Computed values

crystal, case, functional, remark, result
O-site N dopant in amorphous InGaZnO (In/Ga/Zn = 2/1/3), "parent site O, CN = 3: Zn (1.89 Å), In (2.05 Å), In (2.12 Å)", HSE06 (relaxed in HSE06), "a learned potential made the glass; not checked against measurements, and a related check on crystals missed; one site in one model", "energy of reaction of ½N2 with the oxygen vacancy of charge 0 to give a filled site of charge -1 (Fermi level at the bottom of the conduction band, negative if energetically favourable) 1.46 eV; energy of reaction of ½N2 with the oxygen vacancy of charge +2 to give a filled site of charge -1 (Fermi level at the bottom of the conduction band, negative if energetically favourable) 1.74 eV"
amorphous Si3N4 with 4.3 NH2 and 4.3 NH per nm², "tricarbonyl(trimethylenemethane)ruthenium adsorbed on a full inhibitor layer of CF3COOH (bound by CF3COOH + NH2* → C2O2F3* + NH3; 3.4 per nm²), 1.16 nm² cell, gas at 10 Pa", transition-state theory on HSE06-D3(BJ)//r2SCAN+rVV10, not checked against measurements; one patch of a glass that a learned potential made; the slab has a lower form; with estimated vibrations, "log10 of the fractional coverage of physisorbed or chemisorbed intact molecules in equilibrium with the gas at 250 °C, not counting reactions -10.3"
polar dissociation of an isolated Fe(CO)4 molecule to Fe(CO)3⁻ and CO⁺ by electron impact, -, ωB97M-V//ωB97X-D3(BJ), not checked against measurements; a ground state's spin is unsure, thermochemical threshold at 0 K 14.13 eV
[TiCl(H2O)5]³⁺(aq), singlet with an octahedral ligand arrangement, B3LYP-D4/C-PCM with no outer waters, -, Ti–Cl bond distance 2.193 angstrom; min. Ti–water bond length 1.983 angstrom; d_max(Ti–OH2) 2.035 angstrom
amorphous SiO2 with 4.1 OH per 100 Å² of surface, "(cyclopentadienyl)tris(dimethylamido)hafnium adsorbed on a full inhibitor layer of benzotriazole (bound by benzotriazole + OH* → C6H4N3* + H2O; 2.1 per nm²), in-plane cell area 1.45 nm²", transition-state theory on ωB97M-V//r2SCAN+rVV10, not checked against measurements; one patch of a glass that a learned potential made; the slab has a lower form; with estimated vibrations, Arrhenius activation energy for molecular desorption (250 °C) 1.02 eV; log10 of the rate constant for non-dissociative desorption in s⁻¹ at 150 °C 6.9; log10 of the rate constant for non-dissociative desorption in s⁻¹ at 250 °C 9.3; log10 of the rate constant for non-dissociative desorption in s⁻¹ at 350 °C 10.8
hydroxyl-covered α-Al2O3(0001) surface bearing 15.3 bridging OH groups nm⁻², "reaction O-H* + MoOCl4 → O-MoOCl3* + HCl (first ligand exchange), in-plane supercell area 1.37 nm²", RPBE//r2SCAN+rVV10, r2SCAN+rVV10 missed its lab check on barriers; a lower path may exist, ΔE‡ (from an intermediate) 0.30 eV; transition-state energy relative to the separated reactants 1.02 eV; reverse barrier from an intermediate 0.69 eV; overall kinetic barrier for reaction and desorption (largest cumulative climb between any state and a later one) 1.02 eV
aqueous [NbO(OH)3(H2O)2], "distorted octahedral, singlet", ωB97M-V/SMD//B3LYP-D4 with no outer waters, -, Wiberg bond order between Nb and the oxo ligand 1.81; minimum Nb–OH Wiberg bond order 0.74; highest WBI among the Nb–OH bonds 0.82; lowest Wiberg index between niobium and an aqua ligand 0.17; greatest Nb–Ow Wiberg index among the water ligands 0.26
neutral Ne atom interacting with a neutral Re atom in vacuum, "lowest-energy electronic solution found, head-on encounter, energy as ECM", scalar-relativistic ωB97M-V, not checked against measurements, r_min at 300 eV 0.722 angstrom; r_min at 1000 eV 0.515 angstrom; r_min at 3000 eV 0.3524 angstrom
"H_i near the SiO2/Si0.5Ge0.5(001) interface, Si0.5Ge0.5 strained to Si", "amorphous SiO2 layer, 5.6 Å away from interface 1, bonded to 1 oxygen when the charge is +1 and to 1 silicon when it is -1", hybrid DFT (HSE06), one site in one model; one charge is only metastable; this method missed its lab check; includes rebonding, "total mass-weighted displacement, +1/0 4.8 amu^½ Å"
"antipolar ZrO2 (orthorhombic, Pbca, No. 61) with an overall Si cation-site occupancy of 12.5% and dopants filling consecutive cation planes in sequence parallel to the polar phase's ac plane", "supercell of Zr28Si4O64, σij = 0 for all components", DFT (LDA), not checked against measurements, "pseudocubic lattice parameter, shortest axis 4.924 angstrom; length of the middle pseudocubic axis 5.031 angstrom; long-axis lattice parameter of the pseudocubic cell 5.152 angstrom"
amorphous gallium-zinc oxide (2:1 Ga:Zn), "Ga atom (neighbours O at 1.83, 1.84, 1.86 and 1.92 Å; nearest metal Zn at 2.95 Å; 2.43 Å from the defect) at interstitial H (charge +1; as a hydroxyl; nearest metals Ga at 2.4 Å, Zn at 2.5 Å, Ga at 2.7 Å, Ga at 2.8 Å and Zn at 2.8 Å)", r2SCAN ΔSCF, "not checked against measurements; a learned potential made the glass; without the cell's charged background, about 0.2 eV higher per unit of positive charge", Ga 2p core-level shift (CLS) from the mean Ga binding energy in the pristine film 0.61 eV
amorphous-state AlF3, "ligand transfer F* + AlCl(CH3)2 → Cl* + AlF(CH3)2, which hands Cl to a top Al atom (originally bonded to 5 F), 1.39 nm² slab cell", r2SCAN+rVV10, one site of one small amorphous model, QTAIM charge of the reacting F atom in the transition state -0.92 e; QTAIM charge of the reacting Cl atom in the transition state -0.82 e
low-density a-InGaZnO4 model with ρ = 5.24 g·cm⁻³, "Zn atom (bonded to 4 O; 3.83 Å from the defect) at an O vacancy holding one H (charge -1; as H on metal; the missing O was bonded to 2 In and 2 Zn; nearest metals Zn at 2.1 Å, In at 2.2 Å, In at 2.3 Å, Zn at 2.3 Å and Ga at 3.4 Å)", HSE06 on r2SCAN geometries, "such values missed their lab check; a learned potential made the glass; it may ionize in a larger cell; metals trap two of the electrons, and in HSE06 such forms are almost never as stable as charge +1", ⁶⁷Zn quadrupole coupling constant (C_Q) -34.8 MHz
opening of the adsorbed cyclo[CCCHCHCH] ring into CHCHCHCC* on Si-terminated NbSi2(10-12), -, rev-vdW-DF2, not checked against measurements; the surface itself rearranges, reaction energy for separately adsorbed reactants and products -0.07 eV
the second transition state in the aqueous cleavage of the Si-C bond of Si(OH)3-CH3 (a cluster model of a low-k organosilicate) by NH2O⁻, "3 further explicit waters, etchant at 1 mol/L, associative path; at this point: Si-C breaks and H transfer", ωB97M-V/SMD//B3LYP-D4, -, Wiberg bond index of the Si–C bond to the leaving group 0.21; IAO charge on the central Si atom 1.86 e; IAO partial charge of the leaving carbon atom -1.02 e
amorphous indium-gallium oxide (3:1 In:Ga), "O atom (bonded to 3 In and 1 Ga; 2.85 Å from the defect) at an O vacancy holding two H (charge 0; as two H on metals; the missing O was bonded to 1 In and 2 Ga; nearest metals Ga at 1.9 Å, Ga at 2.0 Å, In at 2.3 Å, In at 3.2 Å and Ga at 3.2 Å)", DFT (r2SCAN), such values missed their lab check; a learned potential made the glass, nuclear quadrupole coupling constant C_Q of ¹⁷O -1.43 MHz; asymmetry parameter of the nuclear quadrupole interaction 0.62